{"formula": "zinc-blende boron arsenide", "case": "Vac_As–Hᵢ pair", "xc": "HSE", "remark": "v_As–H_i(-1) can rearrange into a lower defect; v_As–H_i can rearrange into a lower defect", "net magnetic moment of the defect with charge -1 [Bohr magnetons]": 1}
{"formula": "HfO₂ (hafnium oxide)", "sg": "Pca2₁", "case": "Sr_Hf–Ti_Hf pair", "xc": "HSE", "remark": "the host may rearrange around Sr_Hf–Ti_Hf(+2)", "net magnetic moment of the defect with charge +2 [Bohr magnetons]": 2}
{"formula": "GaN (gallium nitride)", "case": "As_N–Be_Ga pair", "xc": "HSE", "remark": "As_N–Be_Ga(+4) can rearrange into a lower defect; As_N–Be_Ga(+4) has rearranged away from the named sites; As_N–Be_Ga(+4) may not be converged; As_N–Be_Ga can rearrange into a lower defect", "net magnetic moment of the defect with charge +4 [Bohr magnetons]": 1}
{"formula": "tungstenite (tungsten disulfide)", "sg": "P6₃/mmc", "case": "Vac_S–Hᵢ pair", "xc": "HSE", "remark": "another spin is within 0.1 eV", "net magnetic moment of the defect with charge -1 [Bohr magnetons]": 2}
{"formula": "AlN (aluminum nitride)", "case": "B_Al–Hᵢ pair", "xc": "HSE", "net magnetic moment of the defect with charge +1 [Bohr magnetons]": 0, "net magnetic moment of the defect with charge -1 [Bohr magnetons]": 0}
{"formula": "ordered Hf₀.₅Zr₀.₅O₂", "sg": "Pc", "case": "Sc_Hf–Ti_Hf pair, ordered arrangement of the alloy atoms", "xc": "HSE", "net magnetic moment of the defect with charge 0 [Bohr magnetons]": 1, "net magnetic moment of the defect with charge -1 [Bohr magnetons]": 0, "net magnetic moment of the defect with charge -2 [Bohr magnetons]": 1, "net magnetic moment of the defect with charge -3 [Bohr magnetons]": 2}
{"formula": "anatase titanium dioxide", "sg": "I4₁/amd", "case": "N_O–Y_Ti pair", "xc": "HSE", "net magnetic moment of the defect with charge +1 [Bohr magnetons]": 1, "net magnetic moment of the defect with charge -2 [Bohr magnetons]": 0}
{"formula": "InGaZnO₄ (IGZO)", "sg": "P2/m", "case": "Hf_In–Hᵢ pair, ordered arrangement of the alloy atoms", "xc": "HSE", "net magnetic moment of the defect with charge +2 [Bohr magnetons]": 0}